formula & symmetry & case & functional & remark & effective mass of electrons [m_0] & lab value \\
\hline
orthorhombic Al$_3$As$_3$Ga$_4$P$_4$ & Imm2, No. 44 & - & DFT (LDA) & - & 0.36 & - \\
trigonal Ag$_2$F$_6$Pt & P-3m1, No. 164 & with the lattice vectors of K$_2$PtF$_6$ & SCAN & - & 0.51 & - \\
monoclinic Ba$_2$LaO$_6$Ta & C2/m, No. 12 & +1% axial strain in the [100] direction & DFT-PBEsol & doubtful & 0.73 & - \\
triclinic Ag$_4$GeS$_6$Si & P1, No. 1 & +2% axial strain in the [100] direction & DFT-r2SCAN & - & 0.21 & - \\
α-N & Pa-3, No. 205 & sheared by +2.25% between the [001] and [110] axes & rev-vdW-DF2 & - & 1.76 & - \\
trigonal Ba$_3$MgO$_9$Ta$_2$ & P-3m1, No. 164 & P = 6 GPa & HLE17 & - & 0.87 & - \\
monoclinic SSeZn$_2$ & Cm, No. 8 & +1% axial strain in the [100] direction & DFT-PBEsol & - & 0.13 & - \\
orthorhombic BiLi$_9$Sb$_2$ & Immm, No. 71 & +0.75% isotropic strain within the (001) plane & DFT-r2SCAN & doubtful & 0.35 & - \\
trigonal BaHfO$_8$Ta$_2$ & P-3m1, No. 164 & - & DFT-r2SCAN & - & 0.98 & - \\
O3-NaScO2 & R-3m & - & DFT-r2SCAN & - & 1.13 & - \\
MgCdSnPbS₄ & I4̄ & - & LMBJ & - & 0.63 & - \\
cubic O$_8$TiZr$_3$ & P-43m, No. 215 & -1.2% isotropic strain within the (001) plane & DFT-r2SCAN & doubtful & 2.13 & - \\
orthorhombic Al$_5$AsP$_2$Sb$_2$ & Imm2, No. 44 & P = 1.5 GPa & DFT-r2SCAN & doubtful & 0.29 & - \\
scheelite-type O$_4$VY & - & -4.5% axial strain in the [001] direction & DFT-HSE06 & doubtful & 3.10 & - \\
triclinic C$_{10}$H$_{12}$P$_2$O$_4$ & P-1, No. 2 & P = 1 GPa & rVV10 & - & 1.49 & - \\
orthorhombic O$_2$Sr & Pnma, No. 62 & +0.5% isotropic strain within the (010) plane & DFT-r2SCAN & doubtful: the k-points may have missed a band edge, or a crossing of bands & 1.07 & - \\
hcp Ar & - & - & r²SCAN+rVV10 & - & 0.54 & Ar (solid, Fm-3m): electron mass 0.45 m_e (from Wannier series of methyl iodide impurity, impurity absorption spectra) \\
triclinic C$_{18}$H$_4$F$_4$N$_4$S$_4$ & P-1, No. 2 & - & DFT (LDA) & doubtful & 2.88 & - \\
orthorhombic LaO$_3$Y & Imma, No. 74 & +2% isotropic strain within the (100) plane & DFT-PBEsol & - & 0.65 & - \\
thiourea (CH$_4$N$_2$S) phase VI & Pnma, No. 62 & P = 6 GPa & HSE06+D3 & - & 1.49 & - \\
Ag4TeO4S & P213 & at 20 GPa & DFT-r2SCAN & - & 0.36 & - \\
tetragonal S$_4$Sc$_2$Sr & I422, No. 97 & - & DFT-PBEsol & - & 0.82 & - \\
Ca4SnGeSe6 & C2/m & - & DFT-HSE06 & doubtful & 0.16 & - \\
rhombohedral Al$_3$AsN$_2$ & R32, No. 155 & - & rVV10 & - & 0.26 & - \\